First-principles data

Q: What does harmonic transition-state theory on rev-vdW-DF2 give for the reaction MoH2Cp2* → MoH2(Cp)* + (Cp)* on Mo(110) precovered with 6.8 O per nm² (supercell area of 1.75 nm²) (remark: this method missed its lab check on clean surfaces' barriers; may be too fast, as any rise to the separated fragments isn't counted)?
A: The log10(k_f/s⁻¹) at 200 °C is 12.4, the log10(k_f/s⁻¹) at 300 °C is 12.5, the log10(k_f/s⁻¹) at 400 °C is 12.6 and the log10 of the reactive sticking coefficient at 300 °C, neglecting site blocking by the layer is 0.0.